{"formula": "LiORb", "sg": "#216", "xc": "vdW-DF-cx", "E_form [eV atom⁻¹]": -1.15}
{"formula": "Hf2Se4Te2Ti", "sg": "#12", "xc": "HSE06+D3(BJ)", "E_form [eV atom⁻¹]": -1.24}
{"formula": "MoO4Sr", "sg": "#11", "xc": "HSE06", "E_form [eV atom⁻¹]": -2.50, "experiment": "MoO4Sr (tetragonal, I41/a): formation enthalpy -1559 kJ/mol"}
{"formula": "W4TiC5", "sg": "Amm2", "xc": "r2SCAN+SOC", "E_form [eV atom⁻¹]": -0.17}
{"formula": "Ag2Cu3", "sg": "R-3m", "xc": "LAK", "E_form [eV atom⁻¹]": 0.17}
{"formula": "Ge2Pd3Pt3Si", "sg": "#38", "xc": "r²SCAN", "E_form [eV atom⁻¹]": -0.54}
{"formula": "CdCu6Si", "sg": "#187", "xc": "PBEsol", "E_form [eV atom⁻¹]": -0.01}
{"formula": "Y2AgAuTe", "sg": "P-6m2", "xc": "WC", "E_form [eV atom⁻¹]": -0.80}
{"formula": "LaSiZn", "sg": "#47", "xc": "r²SCAN", "E_form [eV atom⁻¹]": -0.70}
{"formula": "Li2SOH2", "sg": "Pmn21", "xc": "MACE-MPA-0+D3(BJ) (machine-learned potential)", "E_form [eV atom⁻¹]": -1.27}
{"formula": "BiI6Rh", "sg": "#5", "xc": "r²SCAN", "remark": "doubtful: it includes the strain energy of another functional's geometry", "E_form [eV atom⁻¹]": -0.59}
{"formula": "ZrTi2CuCd2", "sg": "I4/mmm", "xc": "HSE06", "E_form [eV atom⁻¹]": -0.07}